Formula	Space group	System	Theory	Remark	Result
Tl2Cu2SnSe4	Fmm2	(110) surface, 12.0 Å film	HSE	-	calculated bandgap energy 1.36 eV
Be3ZnTe2S2	#35	-	GGA-PBEsol	-	aggregate compressional wave velocity VP 5.347 km/s; isotropic aggregate VS 3.083 km/s; Debye temperature ΘD from the average sound velocity 380.4 K
Pd2MnTe4	#141	As incorporated on the Te sublattice, 1 in 16	BEEF-vdW	-	density of states within about 0.4 eV of the Fermi energy 0.645 states/eV per atom; spin polarization near EF -12.79 %; cell spin magnetic moment 10.26 μB; largest atomic spin magnetic moment 3.158 μB
Pb3SnSe4	P4/mmm	(110) surface, 15.1 Å film	LDA	doubtful: it includes the strain energy of another functional's geometry	surface energy per unit area 0.25 J/m^2
MnCo5Ga6	#71	-	r²SCAN	-	density of states within about 0.4 eV of the Fermi energy 0.455 states/eV per atom; spin polarization near EF -0.25 %; largest atomic spin magnetic moment 3.396 μB
(100)-oriented LaCuRhGe2 surface	#119	4.2 Å film	HSE	-	calculated bandgap energy 0.00 eV
Sc2HfB6	P6/mmm	-	r²SCAN	-	cell length a 5.439 Å; unit cell dimension c 3.505 Å
GaAl2PSb2	#1	-	r2SCAN+D3(BJ)	-	calculated maximum bandgap in the neighbourhood of the Fermi energy 0.468 eV; calculated ε(lowest unoccupied) − ε(highest occupied) 0.468 eV